Simulation summary

Compound  Symmetry  System  Functional  Result
wurtzite AlN  #186  Pt_Al, charge -2, spin 1/2, about C1 symmetry, nucleus: Al with 4 N at 1.88 to 1.89 Å, 5.08 Å from the atom with the most spin  hybrid DFT (HSE06)  ²⁷Al CQ 0.21 MHz; net unpaired spin inside the atomic Voronoi polyhedron 0.003 electrons; l = 0 projected spin population in the atom's PAW sphere 0.001 electrons; integrated p spin density inside the atomic PAW sphere 0.002 electrons
alpha-Al2O3  R-3c  Ca on Al's site next to a vacancy of O, charge 0, spin 1/2, about C1 symmetry, nucleus: Al with 5 O at 1.80 to 1.97 Å, 2.91 Å from the atom with the most spin  hybrid DFT (HSE06)  ²⁷Al CQ 3.74 MHz; EFG asymmetry (Vxx − Vyy)/Vzz 0.48; net unpaired spin inside the atomic Voronoi polyhedron 0.160 electrons; l = 0 projected spin population in the atom's PAW sphere 0.009 electrons; integrated p spin density inside the atomic PAW sphere 0.021 electrons; d-projected spin magnetization within the atom's PAW sphere 0.012 electrons